Simulation summary

| formula | space group | system | method | remark | result |
|---|---|---|---|---|---|
| low-density a-InGaZnO<sub>4</sub> model with ρ = 4.75 g·cm⁻³ | - | O atom (bonded to 1 In and 2 Ga; 3.51 Å from the defect) at interstitial H (charge -1; as a hydroxyl; nearest metals Ga at 2.4 Å, Zn at 2.5 Å, In at 2.5 Å, Zn at 3.0 Å and In at 3.0 Å) | r2SCAN | not checked against measurements; a learned potential made the glass; it may ionize in a larger cell; metals trap two of the electrons, and in HSE06 such forms are almost never as stable as charge +1; without the cell's charged background, about 0.2 eV higher per unit of positive charge; with the core hole its sign may differ | initial-state chemical shift of the O 1s binding energy from its mean in the defect-free film 0.27 eV; initial-state O 1s core-level binding energy shift relative to the same atom in the defect-free structure 0.00 eV |
| dissociation step H<sub>2</sub>(a) → 2 H(a) over Ru(10-15) with an adlayer of 5.9 C<sub>2</sub>H<sub>5</sub> per nm² | - | 1.35 nm² cell | optB88-vdW//rev-vdW-DF2 | the same calculation in rev-vdW-DF2 missed its lab check on clean surfaces' barriers; the layer rearranges into a lower form than its reference; the barrier may be too high, as the path starts above the reactants' lowest state; counts from the reactant's rearranged layer; the top may be too high, as its layer is in a higher form than the reactant's; the search may have missed a lower arrangement of the layer | reverse E<sub>a</sub> relative to isolated adsorbed products 1.40 eV |
| the first transition state in the aqueous cleavage of the Si-C bond of Si(OH)3-CH2SiH3 (a cluster model of SiC or SiCO) by F⁻ | - | no further explicit waters, etchant at 1 mol/L, associative path; at this point: Si-F forms | ωB97M-V/SMD//B3LYP-D4 | - | WBI(Si–C_leaving) 0.75; IAO charge on the central Si atom 1.83 e; IAO-derived partial atomic charge on the C being displaced -1.13 e; bond order (Wiberg) of the nascent Si–F bond 0.17 |
| α-quartz SiO<sub>2</sub> | No. 154 | F-Mg pair (F<sub>i</sub>–Mg<sub>Si</sub>), charge -2, spin 1/2, about C1 symmetry, nucleus: Mg with 4 O at 1.89 to 2.19 Å and 1 F at 2.09 Å, part of the defect, 2.19 Å from the atom with the most spin | PBEsol on HSE06 geometries | - | C<sub>Q</sub>(²⁵Mg) 11.9 MHz; N↑ − N↓ in the atom's Voronoi cell 0.002 electrons |
| bare Si(100) slab with p(2×2) dimer buckling | - | etch step CH2F2(g) → CH2F (on 1 Si) + F (on 1 Si) (CH2F2 breaking its C-F bond), 1.18 nm² cell | r2SCAN+rVV10 | - | transition-state shift in the cell's outward dipole moment, referenced to the surface before the step 0.20 e Å; partial atomic charge (Hirshfeld) of the reacting C in the transition structure 0.17 e; partial atomic charge (Hirshfeld) of the reacting F in the transition structure -0.08 e; dipole change Δμ per cell along the outward surface normal (adsorbed-product state minus starting surface) -0.06 e Å |
| isolated slab with 5 metal-atom layers built from bulk P21/c HfO<sub>2</sub> in the (111) orientation | - | with 1 HF taken up on each face per 49 Å² cell | r2SCAN+rVV10 | not checked against measurements | mean cation–anion bond length in cation layer 1 (numbered from the surface, average of the two faces) 2.104 Å; mean cation–anion bond length in cation layer 2 (numbered from the surface, average of the two faces) 2.120 Å; mean cation–anion bond length in cation layer 3 (numbered from the surface, average of the two faces) 2.123 Å |
| gas-phase ion-pair dissociation e⁻ + IrH(PF<sub>3</sub>)<sub>4</sub> → Ir(PF<sub>3</sub>)<sub>4</sub>⁺ + H⁻ + e⁻ | - | - | B2GP-PLYP-D3(BJ)//ωB97X-D3(BJ) | not checked against measurements | thermochemical threshold at 0 K 10.00 eV |
| atomic H adsorbed on Mo(321) precovered with 10.8 H per nm² | - | 1.67 nm² cell | rev-vdW-DF2 | this method missed its lab check on clean surfaces | energy of formation from H<sub>2</sub>(g) -0.40 eV |
| gas-phase ion-pair formation e⁻ + PH2(OiPr) → PH2⁻ + OiPr⁺ (rearranged) + e⁻ | - | - | ωB97M-V//ωB97X-D3(BJ) | not checked against measurements | thermochemical threshold at 0 K 7.76 eV |
| clean C54-TiSi<sub>2</sub>(001) | - | bis(cyclopentadienyl)dimethylhafnium adsorbed, 1.57 nm² cell | optB88-vdW//r2SCAN+rVV10 | not checked against measurements; a lower, reacted state exists; the slab has a lower form | energy change on adsorption of the intact molecule (negative if bound) -1.43 eV |
| otherwise H-passivated Si(001)-2×1 surface | - | reaction SiH3Cl(g) → SiH2Cl* + H* (dissociative adsorption) at the two atoms of one dimer (bare Ge and bare Ge), 2.36 nm² cell | transition-state theory on r2SCAN+rVV10 | this method missed its lab check on barriers | common logarithm of the barrier-crossing frequency per free site, in s⁻¹, from the gas at 1 Torr and 400 °C 1.8; common logarithm of the barrier-crossing frequency per free site, in s⁻¹, from the gas at 1 Torr and 600 °C 1.9; common logarithm of the barrier-crossing frequency per free site, in s⁻¹, from the gas at 1 Torr and 800 °C 2.0; common logarithm of the barrier-crossing frequency per free site, in s⁻¹, from the gas at 1 Torr and 1000 °C 2.1; common logarithm of the rate constant in s⁻¹ for the adsorbed reactant to cross the barrier at 400 °C 9.8; common logarithm of the rate constant in s⁻¹ for the adsorbed reactant to cross the barrier at 600 °C 10.4 |
| elementary step CHCO* + * → CH* + CO* on Ir(111) | - | - | harmonic transition-state theory on optB88-vdW//rev-vdW-DF2 | the same calculation in rev-vdW-DF2 missed its lab check on barriers | log10 of the forward rate constant in s⁻¹ at 200 °C 9.2; log10 of the forward rate constant in s⁻¹ at 300 °C 9.9; log10 of the forward rate constant in s⁻¹ at 400 °C 10.4; base-10 logarithm of the per-site reverse rate constant in s⁻¹ at 300 °C and unit coverages -2.1 |